Simulation summary

Formula & Case & Functional & Remark & Absolute IR intensity A per cell (E-field perpendicular to the surface) [km/mol] \\
\hline
(2×2)-O/Ir(111), 0.25 ML in fcc hollow sites & band of the bend of CH bonded to two C and Ru (mixed with the C-C stretch of CH bonded to two C and Ru; the highest in wavenumber of 6 such; 2 modes per cell) at the reacting site after the step RuCp2 → Ru(C5H5)* + C5H5*, supercell cross-section 1.0 nm² & r²SCAN+rVV10 & not checked against measurements; the product may have lower forms & 0.2 \\